Relaxed structures from a DFT study of the etch step (*NH)2(*O)SiF + HF(g) + HF(g) → (*NH)2SiF2 + *OH + HF(g) (HF breaking the Si-O back bond, with a second HF as the proton's relay; NH in place of two of the site's O neighbours) on α-cristobalite SiO2(101) with 4.9 single silanols per nm²

They can include metastable forms, forms that only their symmetry keeps from distorting, and reference structures, such as a clean host or a free molecule. Many lattices were held, and may come from another functional. Learned potentials proposed many of the starting structures, and made any amorphous part.

A slab (3 F, 19 H, 2 N, 61 O and 32 Si atoms), relaxed in r2SCAN+rVV10 with the first 40 atoms held:
117
Lattice="12.8567 0 0 -2.0524 12.6918 0 0 0 25" pbc="T T F"
H 7.08 2.814 6
H 3.353 5.987 6
H -0.375 9.16 6
H 8.755 12.333 6
H 1.73 0.184 6.474
H 10.859 3.357 6.474
H 7.132 6.53 6.474
H 3.405 9.703 6.474
O 5.86 1.102 7.332
O 2.133 4.275 7.332
O 11.262 7.448 7.332
O 7.535 10.621 7.332
Si 6.589 2.542 7.355
Si 2.862 5.715 7.355
Si -0.866 8.888 7.355
Si 8.264 12.061 7.355
Si 2.254 0.295 7.843
O 9.267 0.518 7.774
Si 11.383 3.467 7.843
O 5.539 3.691 7.774
Si 7.656 6.64 7.843
O 1.812 6.864 7.774
Si 3.929 9.813 7.843
O 10.941 10.037 7.774
O 0 2.816 7.898
O 9.129 5.989 7.898
O 5.402 9.162 7.898
O 1.675 12.335 7.898
Si 5.232 0.017 8.345
O 2.383 1.84 8.29
Si 1.505 3.19 8.345
O 11.512 5.013 8.29
Si 10.634 6.363 8.345
O 7.785 8.186 8.29
Si 6.907 9.536 8.345
O 4.058 11.358 8.29
O 7.806 2.577 8.414
O 4.078 5.75 8.414
O 0.351 8.923 8.414
O 9.481 12.096 8.414
Si 10.781 11.238 8.849
Si 9.103 1.716 8.861
O 10.409 2.669 8.868
Si 5.376 4.892 8.858
O 6.68 5.85 8.865
Si 1.647 8.062 8.851
O 2.954 9.025 8.874
O -0.769 12.189 8.867
O 5.242 0.654 9.821
O 1.554 3.87 9.806
O 10.707 6.981 9.825
O 6.877 10.17 9.848
O 1.443 7.482 10.339
O 10.578 10.646 10.333
O 8.899 1.128 10.358
O 5.189 4.328 10.363
O 9.333 5.251 11.249
Si 4.722 0.406 11.325
O 0.421 2.078 11.283
Si 1.018 3.577 11.298
Si 10.101 6.681 11.288
O 5.648 8.317 11.273
Si 6.439 9.702 11.315
O 2.085 11.591 11.412
O 9.077 7.88 11.623
O 3.605 1.509 11.684
O -0.071 4.69 11.709
O 11.108 0.728 11.802
Si 9.586 1.247 11.832
Si 2.039 7.598 11.839
Si -1.663 10.777 11.826
O 5.163 10.804 11.841
Si 5.766 4.437 11.876
O 3.504 6.932 11.899
O -0.163 10.15 11.852
H 4.305 10.324 11.865
O 7.246 3.794 11.959
Si 12.602 1.031 12.321
O 9.595 2.799 12.298
O 2.25 3.686 12.342
Si 8.776 4.189 12.348
O 2.226 9.167 12.255
O -1.496 12.323 12.264
N 6.048 0.572 12.39
O 5.859 5.959 12.398
O 11.276 6.695 12.391
Si 4.987 7.324 12.425
O 7.605 9.868 12.374
Si 1.324 10.513 12.36
H 6.314 1.545 12.546
Si 3.44 2.699 12.784
O 4.827 3.534 12.84
Si -0.259 5.863 12.827
O 1.021 6.855 12.836
Si 8.927 8.98 12.815
O 10.221 9.96 12.819
N 8.771 0.188 12.905
Si 5.199 12.225 12.922
H 7.312 12.434 13.627
O 12.556 1.65 13.811
O 8.955 4.793 13.839
O 4.898 8.087 13.807
O 1.361 11.17 13.843
H 8.73 5.714 14.029
O 3.015 2.072 14.218
O 8.69 8.198 14.186
H 0.526 1.79 14.286
O -0.392 5.274 14.319
F 4.834 11.487 14.259
H 5.613 8.522 14.38
H 3.441 1.257 14.504
H 11.664 4.792 14.546
H 1.134 10.628 14.604
H 7.911 8.535 14.734
F 7.719 11.296 14.929
H 7.206 10.442 15.079
F 6.649 9.206 15.182

A slab (3 F, 19 H, 2 N, 61 O and 32 Si atoms), relaxed in r2SCAN+rVV10 with the first 40 atoms held:
117
Lattice="12.8567 0 0 -2.0524 12.6918 0 0 0 25" pbc="T T F"
H 7.08 2.814 6
H 3.353 5.987 6
H -0.375 9.16 6
H 8.755 12.333 6
H 1.73 0.184 6.474
H 10.859 3.357 6.474
H 7.132 6.53 6.474
H 3.405 9.703 6.474
O 5.86 1.102 7.332
O 2.133 4.275 7.332
O 11.262 7.448 7.332
O 7.535 10.621 7.332
Si 6.589 2.542 7.355
Si 2.862 5.715 7.355
Si -0.866 8.888 7.355
Si 8.264 12.061 7.355
Si 2.254 0.295 7.843
O 9.267 0.518 7.774
Si 11.383 3.467 7.843
O 5.539 3.691 7.774
Si 7.656 6.64 7.843
O 1.812 6.864 7.774
Si 3.929 9.813 7.843
O 10.941 10.037 7.774
O 0 2.816 7.898
O 9.129 5.989 7.898
O 5.402 9.162 7.898
O 1.675 12.335 7.898
Si 5.232 0.017 8.345
O 2.383 1.84 8.29
Si 1.505 3.19 8.345
O 11.512 5.013 8.29
Si 10.634 6.363 8.345
O 7.785 8.186 8.29
Si 6.907 9.536 8.345
O 4.058 11.358 8.29
O 7.806 2.577 8.414
O 4.078 5.75 8.414
O 0.351 8.923 8.414
O 9.481 12.096 8.414
Si 1.645 8.061 8.85
Si 10.783 11.239 8.846
Si 9.103 1.717 8.859
O 10.409 2.67 8.866
Si 5.375 4.89 8.855
O 6.677 5.852 8.866
O 2.957 9.02 8.875
O -0.771 12.192 8.866
O 5.211 0.667 9.813
O 1.568 3.879 9.8
O 10.718 7.004 9.817
O 6.879 10.139 9.866
O 1.429 7.461 10.328
O 10.592 10.648 10.333
O 8.9 1.135 10.357
O 5.193 4.303 10.35
O 0.415 2.05 11.215
O 9.347 5.279 11.225
Si 1.048 3.533 11.284
Si 10.152 6.681 11.286
Si 4.88 0.371 11.373
O 5.747 8.294 11.362
Si 6.482 9.714 11.362
O 2.317 11.518 11.498
O -0.048 4.625 11.734
O 9.129 7.866 11.678
H 4.364 10.578 11.66
O 11.106 0.707 11.802
Si 9.594 1.277 11.826
O 3.687 1.375 11.819
O 3.542 6.894 11.794
Si 2.064 7.553 11.813
O -0.067 10.226 11.756
Si -1.579 10.8 11.796
H 6.84 1.391 11.871
O 7.29 3.762 11.887
Si 5.798 4.381 11.853
O 5.276 10.78 11.955
N 6.323 0.596 12.231
O 9.689 2.849 12.221
Si 12.608 1.03 12.283
O 2.289 3.582 12.313
Si 8.804 4.189 12.298
O 2.247 9.098 12.26
O -1.471 12.338 12.255
O 5.907 5.908 12.375
O 11.34 6.672 12.372
Si 5.002 7.245 12.382
O 7.691 9.897 12.391
Si 1.406 10.48 12.375
Si 3.497 2.641 12.816
O 4.857 3.518 12.837
Si -0.214 5.816 12.829
O 1.093 6.767 12.824
Si 9.018 9.02 12.802
O 10.327 9.966 12.811
N 8.779 0.327 12.978
Si 5.235 12.173 13.157
H 7.418 12.671 13.633
O 12.583 1.674 13.769
O 8.949 4.771 13.806
O 4.799 7.889 13.836
O 1.215 10.988 13.896
H 8.719 5.687 13.998
F 3.882 11.673 13.968
H 0.568 1.81 14.223
O 8.793 8.296 14.225
O 3.044 2.144 14.295
O -0.378 5.26 14.331
H 2.043 11.126 14.372
F 6.051 11.247 14.369
H 11.713 4.71 14.523
H 5.505 8.132 14.452
H 3.547 1.442 14.715
H 8.132 8.653 14.838
H 6.291 10.007 15.087
F 6.543 9.163 15.489

A slab (3 F, 19 H, 2 N, 61 O and 32 Si atoms), relaxed in r2SCAN+rVV10 with the first 40 atoms held:
117
Lattice="12.8567 0 0 -2.0524 12.6918 0 0 0 25" pbc="T T F"
H 7.08 2.814 6
H 3.353 5.987 6
H -0.375 9.16 6
H 8.755 12.333 6
H 1.73 0.184 6.474
H 10.859 3.357 6.474
H 7.132 6.53 6.474
H 3.405 9.703 6.474
O 5.86 1.102 7.332
O 2.133 4.275 7.332
O 11.262 7.448 7.332
O 7.535 10.621 7.332
Si 6.589 2.542 7.355
Si 2.862 5.715 7.355
Si -0.866 8.888 7.355
Si 8.264 12.061 7.355
Si 2.254 0.295 7.843
O 9.267 0.518 7.774
Si 11.383 3.467 7.843
O 5.539 3.691 7.774
Si 7.656 6.64 7.843
O 1.812 6.864 7.774
Si 3.929 9.813 7.843
O 10.941 10.037 7.774
O 0 2.816 7.898
O 9.129 5.989 7.898
O 5.402 9.162 7.898
O 1.675 12.335 7.898
Si 5.232 0.017 8.345
O 2.383 1.84 8.29
Si 1.505 3.19 8.345
O 11.512 5.013 8.29
Si 10.634 6.363 8.345
O 7.785 8.186 8.29
Si 6.907 9.536 8.345
O 4.058 11.358 8.29
O 7.806 2.577 8.414
O 4.078 5.75 8.414
O 0.351 8.923 8.414
O 9.481 12.096 8.414
Si 10.785 11.239 8.848
Si 9.106 1.719 8.861
O 10.411 2.669 8.868
Si 5.375 4.889 8.857
O 6.677 5.851 8.865
Si 1.645 8.06 8.851
O 2.955 9.023 8.875
O -0.771 12.193 8.867
O 5.158 0.699 9.793
O 1.576 3.877 9.801
O 10.731 7.015 9.812
O 6.874 10.138 9.866
O 1.437 7.462 10.332
O 10.608 10.649 10.34
O 8.912 1.15 10.372
O 5.196 4.296 10.351
O 0.458 2.026 11.215
O 9.378 5.279 11.207
Si 1.082 3.512 11.289
Si 10.179 6.679 11.283
Si 4.899 0.343 11.353
H 6.998 1.094 11.442
O 5.789 8.265 11.359
Si 6.491 9.701 11.366
H 4.421 10.712 11.508
O 2.344 11.483 11.464
O 9.154 7.856 11.693
O 11.129 0.713 11.796
Si 9.625 1.298 11.84
Si 5.822 4.36 11.847
O -0.018 4.588 11.762
O 3.566 6.894 11.784
Si 2.083 7.539 11.816
O -0.053 10.221 11.781
Si -1.567 10.792 11.805
O 3.724 1.304 11.914
O 7.322 3.766 11.857
O 5.286 10.759 11.962
N 6.42 0.53 12.057
O 9.729 2.869 12.222
Si 12.631 1.024 12.286
O 2.335 3.55 12.303
Si 8.826 4.198 12.284
O 2.247 9.076 12.287
O -1.459 12.326 12.275
O 5.917 5.884 12.384
O 11.377 6.658 12.357
Si 5.027 7.23 12.38
O 7.711 9.894 12.379
Si 1.431 10.471 12.372
Si 3.535 2.619 12.846
O 4.898 3.487 12.838
Si -0.189 5.797 12.835
O 1.129 6.73 12.826
Si 9.029 9.014 12.808
O 10.341 9.956 12.82
N 8.816 0.363 13.011
Si 5.277 12.21 13.139
H 7.457 12.681 13.651
O -0.26 1.676 13.768
O 8.962 4.791 13.79
O 4.828 7.878 13.833
O 1.289 11.028 13.882
H 8.687 5.696 13.977
F 3.948 12.004 14.086
H 0.578 1.835 14.22
O 8.79 8.292 14.23
O 3.073 2.176 14.338
O -0.376 5.262 14.343
H 2.124 11.21 14.329
F 6.044 11.167 14.274
H 11.677 4.771 14.54
H 5.533 8.086 14.461
H 3.546 1.452 14.757
H 8.145 8.66 14.853
H 6.297 9.98 15.096
F 6.56 9.16 15.532

A slab (3 F, 19 H, 2 N, 61 O and 32 Si atoms), relaxed in r2SCAN+rVV10 with the first 40 atoms held:
117
Lattice="12.8567 0 0 -2.0524 12.6918 0 0 0 25" pbc="T T F"
H 7.08 2.814 6
H 3.353 5.987 6
H -0.375 9.16 6
H 8.755 12.333 6
H 1.73 0.184 6.474
H 10.859 3.357 6.474
H 7.132 6.53 6.474
H 3.405 9.703 6.474
O 5.86 1.102 7.332
O 2.133 4.275 7.332
O 11.262 7.448 7.332
O 7.535 10.621 7.332
Si 6.589 2.542 7.355
Si 2.862 5.715 7.355
Si -0.866 8.888 7.355
Si 8.264 12.061 7.355
Si 2.254 0.295 7.843
O 9.267 0.518 7.774
Si 11.383 3.467 7.843
O 5.539 3.691 7.774
Si 7.656 6.64 7.843
O 1.812 6.864 7.774
Si 3.929 9.813 7.843
O 10.941 10.037 7.774
O 0 2.816 7.898
O 9.129 5.989 7.898
O 5.402 9.162 7.898
O 1.675 12.335 7.898
Si 5.232 0.017 8.345
O 2.383 1.84 8.29
Si 1.505 3.19 8.345
O 11.512 5.013 8.29
Si 10.634 6.363 8.345
O 7.785 8.186 8.29
Si 6.907 9.536 8.345
O 4.058 11.358 8.29
O 7.806 2.577 8.414
O 4.078 5.75 8.414
O 0.351 8.923 8.414
O 9.481 12.096 8.414
Si 1.647 8.064 8.846
Si 10.782 11.238 8.847
Si 9.102 1.714 8.868
O 10.409 2.666 8.867
Si 5.379 4.891 8.856
O 6.681 5.847 8.864
O 2.954 9.023 8.873
O -0.772 12.194 8.867
O 5.162 0.695 9.8
O 1.563 3.873 9.805
O 10.703 7.039 9.806
O 6.938 10.154 9.835
O 1.437 7.477 10.332
O 10.601 10.65 10.339
O 8.908 1.15 10.391
O 5.215 4.308 10.358
Si 4.697 0.448 11.328
O 0.277 2.178 11.273
Si 0.987 3.627 11.287
O 9.223 5.475 11.26
Si 10.104 6.831 11.282
O 5.816 8.274 11.313
Si 6.373 9.793 11.303
H 6.859 0.332 11.421
O 1.988 11.656 11.393
O 9.135 8.063 11.648
O -0.058 4.791 11.668
H 4.267 10.42 11.682
O 5.159 10.786 11.711
O 3.586 1.502 11.825
O 3.538 6.976 11.845
Si 2.062 7.631 11.816
Si -1.651 10.867 11.825
Si 9.586 1.432 11.854
Si 5.797 4.414 11.869
O -0.187 10.182 11.943
O 11.042 0.74 11.957
O 9.774 3.03 12.048
O 7.295 3.811 11.974
N 6.181 0.617 12.131
O 2.221 9.2 12.212
O -1.467 12.429 12.173
Si 12.574 1.091 12.331
Si 8.809 4.299 12.288
O 2.2 3.673 12.354
O 5.884 5.938 12.39
O 11.297 6.797 12.365
Si 5.036 7.31 12.365
O 7.569 10.036 12.367
Si 1.332 10.548 12.366
Si 3.436 2.761 12.839
O 4.815 3.591 12.848
Si -0.249 5.944 12.798
O 1.061 6.896 12.845
Si 8.894 9.19 12.776
O 10.176 10.176 12.866
N 8.687 0.752 13.149
Si 7.056 0.593 13.548
H 9.33 0.358 13.829
O -0.23 1.654 13.849
O 9.052 4.785 13.823
O 4.877 7.977 13.822
O 1.447 11.163 13.866
H 8.685 5.633 14.096
H 0.631 1.848 14.241
O 8.645 8.422 14.186
O 3.023 2.26 14.327
O -0.439 5.337 14.281
H 5.563 8.499 14.257
F 4.898 11.94 14.448
H 11.576 4.902 14.46
F 6.454 1.639 14.578
H 1.273 10.586 14.613
H 3.696 1.831 14.864
H 8.153 8.91 14.854
H 5.823 10.663 14.851
F 6.334 9.932 15.164

A slab (3 F, 19 H, 2 N, 61 O and 32 Si atoms), relaxed in r2SCAN+rVV10 with the first 40 atoms held:
117
Lattice="12.8567 0 0 -2.0524 12.6918 0 0 0 25" pbc="T T F"
H 7.08 2.814 6
H 3.353 5.987 6
H -0.375 9.16 6
H 8.755 12.333 6
H 1.73 0.184 6.474
H 10.859 3.357 6.474
H 7.132 6.53 6.474
H 3.405 9.703 6.474
O 5.86 1.102 7.332
O 2.133 4.275 7.332
O 11.262 7.448 7.332
O 7.535 10.621 7.332
Si 6.589 2.542 7.355
Si 2.862 5.715 7.355
Si -0.866 8.888 7.355
Si 8.264 12.061 7.355
Si 2.254 0.295 7.843
O 9.267 0.518 7.774
Si 11.383 3.467 7.843
O 5.539 3.691 7.774
Si 7.656 6.64 7.843
O 1.812 6.864 7.774
Si 3.929 9.813 7.843
O 10.941 10.037 7.774
O 0 2.816 7.898
O 9.129 5.989 7.898
O 5.402 9.162 7.898
O 1.675 12.335 7.898
Si 5.232 0.017 8.345
O 2.383 1.84 8.29
Si 1.505 3.19 8.345
O 11.512 5.013 8.29
Si 10.634 6.363 8.345
O 7.785 8.186 8.29
Si 6.907 9.536 8.345
O 4.058 11.358 8.29
O 7.806 2.577 8.414
O 4.078 5.75 8.414
O 0.351 8.923 8.414
O 9.481 12.096 8.414
Si 1.647 8.067 8.845
Si 10.78 11.238 8.848
Si 9.102 1.717 8.857
O 10.409 2.669 8.867
Si 5.377 4.892 8.854
O 6.68 5.849 8.867
O 2.958 9.014 8.87
O -0.772 12.191 8.866
O 5.267 0.642 9.826
O 1.551 3.884 9.801
O 10.718 7.007 9.813
O 6.903 10.129 9.856
O 1.406 7.503 10.338
O 10.57 10.657 10.337
O 8.9 1.147 10.363
O 5.19 4.328 10.362
O 9.228 5.373 11.219
Si 4.668 0.378 11.301
O 0.367 2.125 11.276
Si 0.99 3.612 11.286
Si 10.068 6.758 11.26
Si 6.341 9.853 11.344
O 1.909 11.613 11.297
O 5.598 8.413 11.374
O 3.583 1.541 11.611
O 9.081 7.991 11.572
O -0.1 4.73 11.68
O 5.268 11.008 11.747
Si 9.57 1.362 11.827
Si 1.961 7.638 11.845
Si -1.697 10.823 11.835
O 11.067 0.767 11.874
Si 5.743 4.441 11.881
O 3.432 6.97 11.921
O -0.227 10.155 11.921
O 7.234 3.841 12.014
O 9.662 2.94 12.191
O -1.507 12.376 12.236
Si 12.581 1.074 12.325
O 2.217 3.704 12.34
Si 8.768 4.275 12.321
O 2.144 9.18 12.318
Si 1.279 10.554 12.35
O 5.803 5.982 12.382
O 11.22 6.722 12.385
Si 4.93 7.335 12.376
O 7.534 9.907 12.436
N 5.909 0.5 12.468
Si 3.407 2.693 12.74
H 6.017 1.438 12.849
O 4.787 3.546 12.84
Si -0.318 5.882 12.812
O 0.966 6.865 12.845
Si 8.881 9.057 12.774
O 10.139 10.076 12.84
Si 5.213 12.242 12.792
N 8.66 0.479 12.97
H 9.193 0.274 13.81
O 12.582 1.672 13.829
O 9.008 4.859 13.817
O 1.34 11.244 13.823
O 4.923 7.929 13.91
H 8.809 5.787 14.003
O 8.727 8.199 14.133
H 0.575 1.884 14.236
O 3 1.999 14.154
H 4.147 8.438 14.204
H 3.239 1.071 14.267
O -0.484 5.269 14.293
F 5.053 11.544 14.258
H 11.534 4.838 14.492
H 1.771 10.728 14.516
H 8.073 8.475 14.802
H 4.046 10.511 14.901
H 5.984 8.382 14.955
F 3.409 9.846 15.137
F 6.597 8.758 15.598

A slab (3 F, 19 H, 2 N, 61 O and 32 Si atoms), relaxed in r2SCAN+rVV10 with the first 40 atoms held:
117
Lattice="12.8567 0 0 -2.0524 12.6918 0 0 0 25" pbc="T T F"
H 7.08 2.814 6
H 3.353 5.987 6
H -0.375 9.16 6
H 8.755 12.333 6
H 1.73 0.184 6.474
H 10.859 3.357 6.474
H 7.132 6.53 6.474
H 3.405 9.703 6.474
O 5.86 1.102 7.332
O 2.133 4.275 7.332
O 11.262 7.448 7.332
O 7.535 10.621 7.332
Si 6.589 2.542 7.355
Si 2.862 5.715 7.355
Si -0.866 8.888 7.355
Si 8.264 12.061 7.355
Si 2.254 0.295 7.843
O 9.267 0.518 7.774
Si 11.383 3.467 7.843
O 5.539 3.691 7.774
Si 7.656 6.64 7.843
O 1.812 6.864 7.774
Si 3.929 9.813 7.843
O 10.941 10.037 7.774
O 0 2.816 7.898
O 9.129 5.989 7.898
O 5.402 9.162 7.898
O 1.675 12.335 7.898
Si 5.232 0.017 8.345
O 2.383 1.84 8.29
Si 1.505 3.19 8.345
O 11.512 5.013 8.29
Si 10.634 6.363 8.345
O 7.785 8.186 8.29
Si 6.907 9.536 8.345
O 4.058 11.358 8.29
O 7.806 2.577 8.414
O 4.078 5.75 8.414
O 0.351 8.923 8.414
O 9.481 12.096 8.414
Si 1.646 8.064 8.848
Si 10.782 11.241 8.848
Si 9.104 1.716 8.854
O 10.408 2.671 8.865
Si 5.377 4.892 8.854
O 6.679 5.849 8.867
O 2.957 9.014 8.87
O -0.771 12.194 8.865
O 5.26 0.641 9.828
O 1.589 3.9 9.79
O 10.656 7.006 9.825
O 6.896 10.145 9.845
O 1.406 7.475 10.332
O 10.588 10.677 10.346
O 8.926 1.116 10.352
O 5.191 4.319 10.358
O 0.308 2.139 11.168
Si 0.971 3.61 11.241
Si 4.653 0.388 11.302
O 9.2 5.404 11.297
Si 10.036 6.787 11.298
Si 6.318 9.896 11.328
O 1.893 11.627 11.315
O 5.595 8.447 11.386
O 3.568 1.561 11.595
O -0.119 4.735 11.608
O 9.074 8.026 11.666
O 5.246 11.057 11.711
Si 9.567 1.372 11.823
Si 1.956 7.622 11.843
Si -1.685 10.872 11.844
Si 5.726 4.453 11.882
O 3.432 6.968 11.934
O 11.066 0.787 11.961
O 7.205 3.827 12.043
O -0.231 10.188 11.972
O 9.666 2.96 12.113
O -1.481 12.431 12.228
Si 12.6 1.122 12.294
O 5.801 6 12.348
O 2.129 9.169 12.274
O 2.146 3.671 12.355
Si 8.736 4.262 12.352
O 11.229 6.754 12.387
Si 4.928 7.355 12.377
O 7.516 9.996 12.41
Si 1.294 10.552 12.377
N 5.884 0.528 12.478
Si 3.38 2.7 12.731
H 6.018 1.476 12.822
O 4.738 3.583 12.836
Si -0.337 5.86 12.76
O 0.957 6.831 12.836
Si 8.858 9.159 12.8
O 10.119 10.173 12.848
Si 5.188 12.266 12.787
N 8.631 0.519 12.964
H 9.14 0.352 13.825
O -0.106 1.823 13.761
O 8.828 4.779 13.879
O 4.829 7.967 13.896
O 1.427 11.179 13.866
H 0.787 1.792 14.14
O 2.969 1.998 14.145
O -0.671 5.136 14.174
H 9.683 5.065 14.222
O 8.645 8.429 14.224
F 5.054 11.539 14.236
H 3.332 1.12 14.323
H -0.409 4.212 14.268
H 5.632 8.214 14.379
H 1.963 10.641 14.475
H 3.681 8.847 14.635
H 8.168 8.915 14.905
H 5.859 10.38 15.057
F 3.125 9.42 15.164
F 6.365 9.674 15.429

A slab (3 F, 19 H, 2 N, 61 O and 32 Si atoms), relaxed in r2SCAN+rVV10 with the first 40 atoms held:
117
Lattice="12.8567 0 0 -2.0524 12.6918 0 0 0 25" pbc="T T F"
H 7.08 2.814 6
H 3.353 5.987 6
H -0.375 9.16 6
H 8.755 12.333 6
H 1.73 0.184 6.474
H 10.859 3.357 6.474
H 7.132 6.53 6.474
H 3.405 9.703 6.474
O 5.86 1.102 7.332
O 2.133 4.275 7.332
O 11.262 7.448 7.332
O 7.535 10.621 7.332
Si 6.589 2.542 7.355
Si 2.862 5.715 7.355
Si -0.866 8.888 7.355
Si 8.264 12.061 7.355
Si 2.254 0.295 7.843
O 9.267 0.518 7.774
Si 11.383 3.467 7.843
O 5.539 3.691 7.774
Si 7.656 6.64 7.843
O 1.812 6.864 7.774
Si 3.929 9.813 7.843
O 10.941 10.037 7.774
O 0 2.816 7.898
O 9.129 5.989 7.898
O 5.402 9.162 7.898
O 1.675 12.335 7.898
Si 5.232 0.017 8.345
O 2.383 1.84 8.29
Si 1.505 3.19 8.345
O 11.512 5.013 8.29
Si 10.634 6.363 8.345
O 7.785 8.186 8.29
Si 6.907 9.536 8.345
O 4.058 11.358 8.29
O 7.806 2.577 8.414
O 4.078 5.75 8.414
O 0.351 8.923 8.414
O 9.481 12.096 8.414
Si 1.647 8.065 8.848
Si 9.103 1.716 8.858
O 10.409 2.67 8.866
Si 5.379 4.893 8.854
O 6.68 5.851 8.866
O 2.957 9.013 8.871
Si 10.781 11.239 8.851
O -0.772 12.193 8.866
O 5.244 0.64 9.826
O 1.578 3.891 9.795
O 10.682 7.018 9.816
O 6.888 10.15 9.843
O 1.405 7.481 10.334
O 10.581 10.675 10.349
O 8.917 1.138 10.362
O 5.207 4.324 10.363
O 0.31 2.119 11.185
Si 0.957 3.598 11.245
O 9.19 5.378 11.206
Si 4.641 0.401 11.305
Si 10.012 6.773 11.256
Si 6.293 9.911 11.323
O 1.873 11.639 11.334
O 5.551 8.467 11.362
O 3.556 1.581 11.588
O -0.142 4.722 11.603
O 9.026 7.996 11.601
O 5.233 11.077 11.703
Si 9.541 1.373 11.845
Si 5.717 4.48 11.893
Si 1.932 7.628 11.853
Si -1.717 10.846 11.861
O 11.045 0.803 11.976
O 3.407 6.976 11.97
O -0.25 10.19 11.994
O 7.2 3.878 12.107
O 9.644 2.963 12.156
Si 12.581 1.113 12.314
Si 8.748 4.293 12.331
O 5.786 6.031 12.346
O 2.103 9.173 12.296
O -1.535 12.402 12.269
O 2.128 3.68 12.363
O 11.177 6.737 12.379
Si 4.909 7.383 12.375
O 7.497 9.974 12.4
Si 1.274 10.563 12.393
N 5.872 0.551 12.469
Si 3.37 2.713 12.73
Si -0.375 5.854 12.742
H 6.01 1.497 12.815
O 4.72 3.609 12.836
O 0.913 6.832 12.827
Si 8.814 9.105 12.769
O 10.095 10.096 12.842
Si 5.159 12.264 12.812
N 8.61 0.514 12.978
H 9.131 0.303 13.823
O -0.115 1.827 13.774
O 8.963 4.943 13.809
O 4.841 8.001 13.892
O 1.403 11.185 13.885
O 2.968 2.008 14.144
H 9.871 4.92 14.147
H 0.776 1.783 14.155
O -0.739 5.128 14.154
O 8.512 8.388 14.188
F 4.981 11.55 14.23
H 3.347 1.139 14.327
H -0.394 4.236 14.288
H 8.825 7.488 14.325
H 5.639 8.273 14.381
H 1.985 10.688 14.483
H 3.756 8.876 14.593
F 3.283 9.495 15.173
F 5.929 9.493 15.844
H 5.102 9.921 15.766

A slab (3 F, 19 H, 2 N, 61 O and 32 Si atoms), relaxed in r2SCAN+rVV10 with the first 40 atoms held:
117
Lattice="12.8567 0 0 -2.0524 12.6918 0 0 0 25" pbc="T T F"
H 7.08 2.814 6
H 3.353 5.987 6
H -0.375 9.16 6
H 8.755 12.333 6
H 1.73 0.184 6.474
H 10.859 3.357 6.474
H 7.132 6.53 6.474
H 3.405 9.703 6.474
O 5.86 1.102 7.332
O 2.133 4.275 7.332
O 11.262 7.448 7.332
O 7.535 10.621 7.332
Si 6.589 2.542 7.355
Si 2.862 5.715 7.355
Si -0.866 8.888 7.355
Si 8.264 12.061 7.355
Si 2.254 0.295 7.843
O 9.267 0.518 7.774
Si 11.383 3.467 7.843
O 5.539 3.691 7.774
Si 7.656 6.64 7.843
O 1.812 6.864 7.774
Si 3.929 9.813 7.843
O 10.941 10.037 7.774
O 0 2.816 7.898
O 9.129 5.989 7.898
O 5.402 9.162 7.898
O 1.675 12.335 7.898
Si 5.232 0.017 8.345
O 2.383 1.84 8.29
Si 1.505 3.19 8.345
O 11.512 5.013 8.29
Si 10.634 6.363 8.345
O 7.785 8.186 8.29
Si 6.907 9.536 8.345
O 4.058 11.358 8.29
O 7.806 2.577 8.414
O 4.078 5.75 8.414
O 0.351 8.923 8.414
O 9.481 12.096 8.414
Si 1.651 8.066 8.84
Si 10.78 11.238 8.85
Si 9.102 1.715 8.857
O 10.408 2.67 8.867
Si 5.38 4.892 8.853
O 6.678 5.853 8.866
O 2.955 9.019 8.868
O -0.774 12.193 8.865
O 5.252 0.647 9.824
O 1.523 3.877 9.809
O 10.677 7.018 9.817
O 6.907 10.174 9.829
O 1.46 7.455 10.321
O 10.582 10.65 10.34
O 8.898 1.126 10.353
O 5.219 4.318 10.36
O 9.221 5.374 11.233
Si 4.639 0.461 11.306
O 0.314 2.176 11.339
Si 0.96 3.653 11.303
Si 10.027 6.776 11.269
O 5.567 8.496 11.334
Si 6.297 9.947 11.3
O 1.803 11.737 11.349
O 3.599 1.678 11.575
O 9.02 7.991 11.612
O -0.11 4.801 11.689
O 5.233 11.109 11.661
Si 9.552 1.345 11.825
Si 1.99 7.691 11.827
Si -1.704 10.835 11.845
O 11.045 0.74 11.898
Si 5.761 4.487 11.878
O 3.449 7.018 12.033
O -0.24 10.166 11.982
O 9.682 2.935 12.131
O 7.236 3.865 12.081
O 2.179 9.257 12.158
O -1.516 12.393 12.224
Si 8.787 4.26 12.33
O 5.855 6.051 12.285
Si 4.976 7.396 12.35
Si 12.551 1.077 12.354
O 2.183 3.772 12.36
O 11.185 6.766 12.394
O 7.496 10.001 12.384
Si 1.279 10.587 12.355
N 5.87 0.565 12.478
Si 3.403 2.788 12.738
H 6.017 1.503 12.841
Si -0.319 5.97 12.801
O 0.942 6.987 12.827
Si 8.808 9.126 12.75
O 10.107 10.088 12.837
Si 5.155 12.267 12.803
O 4.765 3.667 12.859
N 8.611 0.513 12.974
H 9.116 0.338 13.837
O 8.982 4.866 13.828
O 12.547 1.624 13.877
O 5.006 8.002 13.889
O 1.43 11.136 13.877
O 3 2.075 14.143
H 9.86 4.776 14.221
O 8.43 8.439 14.177
F 4.986 11.499 14.191
H 3.384 1.213 14.34
H 0.538 1.857 14.274
O -0.547 5.359 14.279
H 5.861 8.256 14.264
H 8.905 7.641 14.433
H 1.828 10.524 14.507
H 3.722 8.354 14.615
H 0.107 5.636 14.942
F 2.842 8.523 15.009
H 1.96 7.217 15.478
F 1.477 6.484 15.829
